According to DFT (r2SCAN), B trapped at a vacancy of Ir in IrO2 (space group P42/mnm) (B next to 3 O) has a lowest of the three local vibrational mode energies of B (host atoms fixed) of 69 meV, a ħω_2 of B in the frozen host (ω1 ≤ ω2 ≤ ω3) of 114 meV and a highest vibrational mode energy ħω of B (host atoms fixed) of 121 meV. At the DFT (r2SCAN) level, interstitial B diffusion in pentatitanium trisilicide (space group P63/mcm) (highest TS for [001] diffusion, B coordination: 3 Ti + 1 Si) shows a lower local-mode energy ħω_⊥ of boron transverse to the path (frozen host) of 56 meV and a higher vibrational energy ħω of B perpendicular to the migration path (host atoms fixed) of 93 meV. According to DFT (r2SCAN), B trapped at a vacancy in W (space group Pm-3n) (the lowest of the inequivalent W sites, B next to 8 W) has a lowest of the three local vibrational mode energies of B (host atoms fixed) of 31 meV, a ħω_2 of B in the frozen host (ω1 ≤ ω2 ≤ ω3) of 47 meV and a highest vibrational mode energy ħω of B (host atoms fixed) of 58 meV.